DFT results

compound, space group, case, theory, remark, result, experimental value
monoclinic Mg5HgSTe2Se3, Cm, -, DFT (PBE), doubtful: it includes the strain energy of another functional's geometry, formation energy per atom -0.97 eV per atom, -
(110)-oriented rock-salt NiH surface, -, 5.3 Å film, revPBE, -, surface energy per unit area 1.52 J/m2, -
orthorhombic WMoSe2Te2, Pmn21, "sheet, 1 layer", r²SCAN+D3(BJ), -, cleavage energy 0.44 J/m2, -
arsenopyrite FeAsS, -, -, hybrid DFT (HSE06), -, calculated smallest direct gap 1.754 eV, band gap 0.78 eV
monoclinic Au2P3, C2/m, "palladium replacing gold (Pd(Au)) (2-fold site), 1 in 12", DFT (r2SCAN), -, energy of substitution 0.09 eV, -
(10-10)-oriented 4H-SiC surface, P63mc, "8.0 Å film, hydrogen-capped", hybrid DFT (HSE06), -, calculated bandgap 3.77 eV, "bulk SiC (4H, P63mc): band gap 3.2 eV (300 K)"
orthorhombic Ti2CuAl, Pmmm, "neutral copper vacancy (V(Cu)), 32-atom cell, from the pure elements", MACE-MPA-0 (machine-learned potential), -, defect formation enthalpy ΔH_f 1.90 eV, -
HfZrO4, Pmmn, "Ta substituting for Zr, 1 in 8", MACE-MPA-0+D3(BJ) (machine-learned potential), -, energy of substitution 1.22 eV, -
monoclinic In4Ga2P3Sb3, C2, -, PET-MAD-S 1.6 (machine-learned potential), -, average volume per atom 27.9 Å³/atom, -
ZrTiO4, I-4m2, "(100) surface, 3.9 Å film", HSEsol, -, electron affinity (EA) 3.05 eV, -
In2GaAl5N8, P3m1, "neutral Al vacancy (site 4 of 5), 48-atom cell", DFT (PBE), "doubtful: the moment doesn't fit the electron count, so bands are partly filled on this k-mesh", total spin magnetic moment of the cell 2.679 μB; maximum local spin moment 0.396 μB, -
Bi5SbTe8Se, -, sheet, DFT (r2SCAN), -, nearest-neighbor distance averaged over all atoms 3.030 Å; thickness t measured between outermost atomic centres 7.592 Å; a 4.358 Å; cell parameter along the b axis 22.65 Å; average distance from Te to its 3 nearest neighbors 3.122 Å; average distance from Se to its 3 nearest neighbors 2.855 Å, -
monoclinic ordered NbAs0.25P0.75, C2, "hafnium replacing niobium (Hf(Nb)) (site 2 of 3), 25% Hf", DFT (PBE), -, a 4.812 Å; cell parameter along the b axis 11.72 Å; c-axis length 4.810 Å; average bond length at the dopant site (6 nearest neighbors) 2.623 Å; lattice volume change on a per-atom basis 3.462 %, -
cubic ordered Al0.25In0.75, Pm-3m, -, DFT (PBEsol), -, average volume per atom 23.6 Å³/atom, -
triclinic ScGaGeSiO7, P1, "boron replacing germanium (B(Ge)), 1 in 4", DFT (r2SCAN), -, a 4.708 Å; cell parameter along the b axis 5.216 Å; c-axis length 5.229 Å; average bond length at the dopant site (4 nearest neighbors) 1.478 Å; lattice volume change on a per-atom basis -2.508 %, -
rhombohedral NaCrSe2, R-3m, -, DFT (PBE), -, maximum local spin moment 3.399 μB, "ordered moment 2.36 μB (for Cr, powder neutron diffraction)"
orthorhombic PtCu3Al8, C222, -, RPBE, -, DOS within ~0.4 eV of E_F 0.365 states/eV per atom, -
tetragonal CsAgO, I4/mmm, "chlorine replacing oxygen (Cl(O)), 1 in 12", DFT (PBEsol), doubtful, energy of substitution 1.39 eV, -
monoclinic K6Si2O7, P21/c, "neutral potassium vacancy (V(K)) (site 1 of 3), 30-atom cell", DFT (r2SCAN), -, total spin magnetic moment of the cell 1 μB; maximum local spin moment 0.093 μB, -
monoclinic GeCSi2O8, C2, -, DFT (PBE), -, CBM effective mass 0.63 m₀, -
Al2SeS, R3m, "sheet, 1 layer", PBEsol+D3, -, cleavage energy 0.31 J/m2, -
(100)-oriented monoclinic Al2Cu surface, C2/m, 8.0 Å film, DFT (PBEsol), -, vacuum work function 4.15 eV, -
anatase-type ZrO2, I41/amd, "neutral O vacancy, 30-atom cell, Zr-rich", PET-OMat-S (machine-learned potential), -, defect formation enthalpy ΔH_f 1.09 eV, -
BaSrTiRuO6, P4mm, -, MACE-MPA-0 (machine-learned potential), doubtful: the cell and its end members may not have kept one structure, "E_mix (ref. Sr2TiRuO6 and Ba2TiRuO6, both P4/mmm) -2.680 meV/atom", -
(110)-oriented tetragonal ScTaMnCo surface, P4mm, 4.3 Å film, DFT (PBEsol), doubtful, surface energy per unit area 2.24 J/m2, -
orthorhombic MoReS4, Pmma, -, PBE+D3(BJ), -, a 12.05 Å; cell parameter along the b axis 3.107 Å; c-axis length 5.441 Å; volumetric mass density 6.692 g/cm^3; nearest-neighbor distance averaged over all atoms 2.386 Å; average interlayer spacing 6.025 Å, -
(010)-oriented orthorhombic Y2Sc3N5 surface, Immm, 9.3 Å film, DFT (r2SCAN), -, VBM depth below vacuum 3.39 eV, -
cubic ScGaAl6N8, F-43m, -, revPBE, doubtful, harmonic average of the effective mass of holes over crystal directions 3.206 m₀, -
SnPt3S4Se4, P2/m, "neutral Pt-on-Se antisite (next to 1 Pt and 2 Sn), 24-atom cell, from the pure elements", DFT (r2SCAN), doubtful: it includes the strain energy of another functional's geometry, defect formation enthalpy ΔH_f 1.29 eV, -
pyrochlore Cd2Ta2O7, -, "neutral oxygen vacancy (V(O)) (4-fold site), 44-atom cell, from the pure elements", DFT (PBE), doubtful: it includes the strain energy of another functional's geometry, defect formation enthalpy ΔH_f 3.43 eV, -
orthorhombic Co2P, Pnma, -, PET-OMat-S (machine-learned potential), -, formation energy per atom -0.53 eV per atom, formation enthalpy -196 kJ/mol (298 K)
(11-20)-oriented wurtzite GaSb surface, P63mc, 10.7 Å film, DFT (LDA), -, VBM depth below vacuum 4.87 eV, GaSb (F-43m): ionisation energy 4.71 eV (photothreshold)